{"formula": "K3P6N11", "sg": "P4_132, #213", "xc": "HSE", "calculated VBM–CBM gap [eV]": 5.40}
{"formula": "Y8ZnTe4Se3", "sg": "R-3m, #166", "xc": "HSE", "calculated VBM–CBM gap [eV]": 0.00}
{"formula": "RbK2BiSe3", "sg": "P213", "xc": "HSE", "calculated VBM–CBM gap [eV]": 2.99}
{"formula": "CH6BeBr3P", "sg": "Pc, #7", "xc": "HSE", "calculated VBM–CBM gap [eV]": 5.89}
{"formula": "CaPu2I6", "sg": "C2/m, #12", "xc": "HSE", "calculated VBM–CBM gap [eV]": 0.82}
{"formula": "RbNaInF5", "sg": "C2/c, #15", "xc": "r²SCAN", "calculated VBM–CBM gap [eV]": 5.88}
{"formula": "CaPbBi2O6", "sg": "R3, #146", "xc": "r²SCAN", "calculated VBM–CBM gap [eV]": 2.60}
{"formula": "Na2NpGeTe4", "sg": "P2/m", "xc": "HSE", "calculated VBM–CBM gap [eV]": 0.72}
{"formula": "MgMn4Cr2O12", "sg": "C2, #5", "xc": "HSE", "calculated VBM–CBM gap [eV]": 2.75}
{"formula": "Ba6RhN2Cl3", "sg": "C2/m, #12", "xc": "HSE", "calculated VBM–CBM gap [eV]": 1.88}
{"formula": "BaAlSi5O2N7", "sg": "P1, #1", "xc": "HSE", "calculated VBM–CBM gap [eV]": 5.27}
{"formula": "WFe3Ni12", "sg": "P4/mmm, #123", "xc": "HSE", "calculated VBM–CBM gap [eV]": 0.00}
{"formula": "LaMg2InSn", "sg": "Cmcm, #63", "xc": "r²SCAN", "calculated VBM–CBM gap [eV]": 0.00}
{"formula": "BiHgInS4", "sg": "Imma, #74", "xc": "HSE", "calculated VBM–CBM gap [eV]": 1.01}
{"formula": "Cs2HfCl2F4", "sg": "C2/m, #12", "xc": "HSE", "calculated VBM–CBM gap [eV]": 7.32}
{"formula": "Pb2SnGeS5", "sg": "Cmc2_1, #36", "xc": "r²SCAN+rVV10", "calculated VBM–CBM gap [eV]": 0.00}
{"formula": "TaV4Al3", "sg": "Pmmm", "xc": "r²SCAN", "calculated VBM–CBM gap [eV]": 0.00}
{"formula": "CaGeSi", "sg": "C2/m, #12", "xc": "HSE", "calculated VBM–CBM gap [eV]": 0.00}
{"formula": "Ba2InZrSe5", "sg": "Cmc2_1, #36", "xc": "HSE", "calculated VBM–CBM gap [eV]": 0.00}
{"formula": "Ba2Rh3IrSn4", "sg": "P-4m2", "xc": "HSE", "calculated VBM–CBM gap [eV]": 0.00}
{"formula": "Pb4FeSb3O13", "sg": "R3m, #160", "xc": "HSE", "calculated VBM–CBM gap [eV]": 2.30}
{"formula": "TiMnGe2", "sg": "Pbam", "xc": "r²SCAN", "calculated VBM–CBM gap [eV]": 0.00}
{"formula": "PtAl4Ge", "sg": "P4/mmm, #123", "xc": "r²SCAN", "calculated VBM–CBM gap [eV]": 0.00}
{"formula": "NaCo(SO4)F·2H2O", "sg": "P2_1/m, #11", "xc": "HSE", "calculated VBM–CBM gap [eV]": 5.10}
{"formula": "NiBiSb", "sg": "Pmn21", "xc": "HSE", "calculated VBM–CBM gap [eV]": 0.00}
{"formula": "Y4ScAl5", "sg": "P4/mmm, #123", "xc": "r²SCAN", "calculated VBM–CBM gap [eV]": 0.00}
{"formula": "CaCoPN", "sg": "P4/nmm, #129", "xc": "HSE", "calculated VBM–CBM gap [eV]": 0.00}
{"formula": "YFeF6", "sg": "R-3", "xc": "HSE", "calculated VBM–CBM gap [eV]": 5.61}
{"formula": "NaSr2WO6", "sg": "P2_1/c, #14", "xc": "HSE", "calculated VBM–CBM gap [eV]": 0.84}
{"formula": "V4SiTe4", "sg": "Pbam, #55", "xc": "HSE", "calculated VBM–CBM gap [eV]": 0.21}
{"formula": "Ti6Rh5Ge", "sg": "Immm, #71", "xc": "r²SCAN", "calculated VBM–CBM gap [eV]": 0.00}
{"formula": "β-Si3N4", "sg": "P63/m", "measured": "Si3N4 (amorphous): band gap = 5.0 eV (298 K)", "xc": "GW (G0W0 from r²SCAN)", "calculated VBM–CBM gap [eV]": 6.74}